Simulation summary

crystal  symmetry  method  maximum refractive index over all polarization directions at a wavelength of 633 nm
BiCuO2  No. 11  r²SCAN with the gap of HSE06, with independent particles  2.74
AgBiO2  No. 11  r²SCAN with the gap of HSE06, with independent particles  2.57
CaLaNb2O3N3  No. 6  r²SCAN with the gap of HSE06, with independent particles  2.94